LDA predicts that a neutral H_i center in Y5SnTe4 [I4/m] (30 atoms/cell) has a density of states N(E) averaged over approximately EF ± 0.4 eV of 0.455 states/eV per atom. PBEsol gives Y2Zn3 [Cmcm] a heat of formation of -0.36 eV/atom. PBEsol gives the (010) surface of InGa4As4Sb [Imm2] (8.3 Å film) a surface formation energy of 0.60 J/m2. BEEF-vdW predicts that a film, in (100) orientation, of Ce2Pd2Cd (t ≈ 12 Å, outermost Ce atoms replaced with La) (remark: doubtful) has a vacuum work function of 2.97 eV. rVV10 predicts that a neutral V_Sn center (site 1 of 3) in ZrSn3S7Te [P3m1] (36 atoms/cell) has a density of states N(E) averaged over approximately EF ± 0.4 eV of 0.111 states/eV per atom. r2SCAN predicts that Mn2Fe2Co3(0 0 1) [I4/mmm] (9.9 Å thick film) has a vacuum work function of 3.67 eV. PBEsol predicts that Sn6GeSi3 [R3m] (remark: doubtful: it relaxed to a cell whose proportions differ from the given one's by over 8%) has a density of states N(E) averaged over approximately EF ± 0.4 eV of 0.164 states/eV per atom. rMS-RPBEl predicts that Rh substituting for Pt (site 2 of 2) in HfSnPt2Se8 [P2/m] (1 in 4) (remark: doubtful: it includes the strain energy of another functional's geometry) has an energy of substitution of 0.20 eV.